[r2SCAN] underdense amorphous InGaZnO4 of density 5.24 g/cm³, O atom (neighbours In at 2.13 Å (which has 5 O), In at 2.15 Å (6 O), In at 2.16 Å (6 O)), quenched sample no. 2, free of defects (remark: not checked against measurements; a learned potential made the glass): initial-state O 1s binding-energy shift (relative to its element's mean in the defect-free film) = -0.32 eV